DFT results

When a neutral Ga vacancy (site 4 of 5) in Ga5AlP6 [Pm] (24-atom cell) is calculated with DFT-PBEsol, the average nearest-neighbor outward relaxation at the defect site is -0.120 angstrom and the largest atomic shift in the host crystal is 0.177 angstrom. When a neutral Ta-on-Nb antisite defect in titanium tantalum niobium carbide TiTaNbC₃ [P3m1] (24-atom cell) is calculated with DFT-PBE, the average nearest-neighbor outward relaxation at the defect site is -0.008 angstrom and the largest atomic shift in the host crystal is 0.008 angstrom. We ran DFT-PBE on the neutral O vacancy (site 2 of 2) in ordered Ge₀.₅Si₀.₅O₂ [C222₁] (24-atom cell) and found that its average nearest-neighbor outward relaxation at the defect site is -0.287 angstrom and its largest atomic shift in the host crystal is 0.614 angstrom. When a neutral S vacancy (5-fold site) in covellite CuS [P63/mmc] (36-atom cell) is calculated with DFT-PBEsol, the average nearest-neighbor outward relaxation at the defect site is -0.447 angstrom and the largest atomic shift in the host crystal is 0.572 angstrom. When the neutral Si vacancy in C₂SiW [P6₃mc] (32-atom cell) is calculated with DFT-PBE, the average nearest-neighbor outward relaxation at the defect site is 0.223 angstrom and the largest atomic shift in the host crystal is 0.368 angstrom. We ran DFT-PBEsol on a neutral Pt-on-Te antisite defect in Pt₂SiTeY₂ [R3m] (24-atom cell) and found that its average nearest-neighbor outward relaxation at the defect site is 0.054 angstrom and its largest atomic shift in the host crystal is 0.166 angstrom. When the neutral Mo vacancy (next to 4 Mo and 4 W) in ordered W₀.₅Mo₀.₅ [C2/m] (24-atom cell) is calculated with DFT-r2SCAN, the average nearest-neighbor outward relaxation at the defect site is -0.011 angstrom and the largest atomic shift in the host crystal is 0.042 angstrom. When a neutral Al-on-Ga antisite defect (site 4 of 4) in ordered In₀.₃₇₅Ga₀.₅Al₀.₁₂₅As [Pm] (32-atom cell) is calculated with DFT-PBE, the average nearest-neighbor outward relaxation at the defect site is -0.009 angstrom and the largest atomic shift in the host crystal is 0.013 angstrom. We ran DFT-PBEsol on the neutral O vacancy in Bi₂O₂Se [I4/mmm] (25-atom cell) and found that its average nearest-neighbor outward relaxation at the defect site is -0.032 angstrom and its largest atomic shift in the host crystal is 0.037 angstrom. We ran DFT (LDA) on the neutral Al vacancy (6-fold site) in theta-Al₂O₃ (30-atom cell) and found that its average nearest-neighbor outward relaxation at the defect site is 0.203 angstrom and its largest atomic shift in the host crystal is 0.368 angstrom. We ran DFT-PBE on the neutral Si vacancy (next to 4 Ge, 1 Si and 5 W) in Ge₂Si₄W₃ [I4/mmm] (36-atom cell) and found that its average nearest-neighbor outward relaxation at the defect site is -0.042 angstrom and its largest atomic shift in the host crystal is 0.235 angstrom. When a neutral In vacancy (site 3 of 4) in In4GaAs5 [Cm] (30-atom cell) is calculated with DFT-PBE, the average nearest-neighbor outward relaxation at the defect site is -0.306 angstrom and the largest atomic shift in the host crystal is 0.377 angstrom. When the neutral O vacancy in anatase-type O₂Zr (30-atom cell) is calculated with DFT-PBE, the average nearest-neighbor outward relaxation at the defect site is 0.004 angstrom and the largest atomic shift in the host crystal is 0.056 angstrom. We ran DFT-PBEsol on a neutral As-on-Ga antisite defect (next to 3 As and 1 P) in ordered In₀.₂₅Ga₀.₇₅P₀.₇₅As₀.₂₅ [P3m1] (32-atom cell) and found that its average nearest-neighbor outward relaxation at the defect site is 0.096 angstrom and its largest atomic shift in the host crystal is 0.142 angstrom. When the neutral F vacancy (3-fold site) in PbCl2-type CaF₂ (24-atom cell) is calculated with DFT-PBEsol, the average nearest-neighbor outward relaxation at the defect site is 0.040 angstrom and the largest atomic shift in the host crystal is 0.045 angstrom. When the neutral Ba vacancy (site 2 of 2) in barium phosphide Ba₃P₄ [Cc] (28-atom cell) is calculated with DFT-r2SCAN, the average nearest-neighbor outward relaxation at the defect site is 0.028 angstrom and the largest atomic shift in the host crystal is 0.246 angstrom. We ran DFT-PBE on a neutral Nb-on-Cr antisite in C15 NbCr2 [Fd-3m] (24-atom cell) and found that its average nearest-neighbor outward relaxation at the defect site is 0.081 angstrom and its largest atomic shift in the host crystal is 0.081 angstrom. We ran PBE+D3(BJ) on the neutral Ga vacancy (next to 1 Ga and 3 S) in ordered GaSe₀.₅S₀.₅ [P6̄m2] (32-atom cell) and found that its average nearest-neighbor outward relaxation at the defect site is 0.066 angstrom and its largest atomic shift in the host crystal is 0.864 angstrom. We ran DFT-r2SCAN on the neutral Sc vacancy (site 1 of 3) in yttrium scandium aluminum nitride YSc₃AlN₅ [Cm] (50-atom cell) and found that its average nearest-neighbor outward relaxation at the defect site is 0.152 angstrom and its largest atomic shift in the host crystal is 0.227 angstrom. When the neutral Nb vacancy (site 1 of 2) in Nb₂Mo₄IrPt intermetallic [Pm] (32-atom cell) is calculated with DFT-r2SCAN, the average nearest-neighbor outward relaxation at the defect site is -0.057 angstrom and the largest atomic shift in the host crystal is 0.189 angstrom. When the neutral In vacancy in L21 InMnNi₂ (32-atom cell) is calculated with DFT-PBEsol, the average nearest-neighbor outward relaxation at the defect site is -0.235 angstrom and the largest atomic shift in the host crystal is 0.235 angstrom. We ran DFT-PBEsol on a neutral Mg vacancy in MgCdZnO3 [Cm] (under +1% of biaxial strain in the (11-20) plane, 24-atom cell) and found that its average nearest-neighbor outward relaxation at the defect site is 0.164 angstrom and its largest atomic shift in the host crystal is 0.188 angstrom. We ran DFT-PBEsol on the neutral Cu vacancy (site 1 of 2) in copper zinc germanide Cu₆ZnGe [P6̄m2] (24-atom cell) and found that its average nearest-neighbor outward relaxation at the defect site is -0.026 angstrom and its largest atomic shift in the host crystal is 0.062 angstrom. When the neutral Pt vacancy in NiAs-type PtSb [P6₃/mmc] (32-atom cell) is calculated with DFT-PBE, the average nearest-neighbor outward relaxation at the defect site is -0.052 angstrom and the largest atomic shift in the host crystal is 0.191 angstrom. We ran DFT-PBE on a neutral Al-on-As antisite (next to 3 Al and 1 Ga) in GaAl2PAs2 [P3m1] (under +1.5% of biaxial strain in the (0001) plane (on the ordered crystal's own axes), 24-atom cell) and found that its average nearest-neighbor outward relaxation at the defect site is 0.082 angstrom and its largest atomic shift in the host crystal is 0.106 angstrom. When a neutral Ti vacancy (site 1 of 2) in HfTiN2 [P2/m] (24-atom cell) is calculated with DFT-PBE, the average nearest-neighbor outward relaxation at the defect site is 0.099 angstrom and the largest atomic shift in the host crystal is 0.133 angstrom. We ran DFT (LDA) on a neutral Se-on-S antisite (site 2 of 3) in Sn4S5Se3 [R3m] (24-atom cell) and found that its average nearest-neighbor outward relaxation at the defect site is 0.008 angstrom and its largest atomic shift in the host crystal is 0.009 angstrom. We ran DFT-PBEsol on a neutral B-on-P antisite defect in wurtzite BP (48-atom cell) and found that its average nearest-neighbor outward relaxation at the defect site is -0.144 angstrom and its largest atomic shift in the host crystal is 0.145 angstrom. We ran DFT-PBEsol on the neutral Ge vacancy (next to 2 Ge and 2 Si) in ordered Ge₀.₇₅Si₀.₂₅ [P4̄m2] (32-atom cell) and found that its average nearest-neighbor outward relaxation at the defect site is -0.377 angstrom and its largest atomic shift in the host crystal is 0.482 angstrom. We ran DFT-PBE on a neutral Al-on-In antisite defect (site 3 of 4) in scandium indium aluminum nitride ScIn₄AlN₆ [Cm] (36-atom cell) and found that its average nearest-neighbor outward relaxation at the defect site is -0.219 angstrom and its largest atomic shift in the host crystal is 0.236 angstrom. When the neutral Zn vacancy in ordered Mg₀.₂Zn₀.₈O [I4̄] (30-atom cell) is calculated with DFT-PBEsol, the average nearest-neighbor outward relaxation at the defect site is 0.208 angstrom and the largest atomic shift in the host crystal is 0.221 angstrom. When a neutral Sn-on-Ge antisite defect in ordered Sn₀.₅Ge₀.₅Se₀.₅Te₀.₅ [R3m] (28-atom cell) is calculated with DFT-PBEsol, the average nearest-neighbor outward relaxation at the defect site is 0.090 angstrom and the largest atomic shift in the host crystal is 0.108 angstrom.